DFT results

When N1 Pb1 Pt1 in P42/mmc, no. 131 is calculated with DFT (PBEsol), the computed band gap Eg is 0.00 eV.
We ran PET-OMat-S (machine-learned potential) on Al1 Ca4 Cd1 Pd4 in Pmmm, no. 47 and found that its E_f is -0.70 eV per atom.